DFT results

According to PBE, ordered Sn0.5Ge0.5N (space group Ima2, No. 46) ((010)-plane biaxial strain: -1.5%) has a hole effective mass (harmonic mean over directions) of 0.610 mₑ, an energy relative to the unstrained structure of 4.912 meV per atom and a half-trace of the in-plane stress tensor (compression negative) of -3.596 GPa.
At the PBE+U level, TiGeO4 (space group Pmn21, No. 31) (lattice fixed to that of SnGeO4) shows a hole effective mass (harmonic mean over directions) of 1.649 mₑ.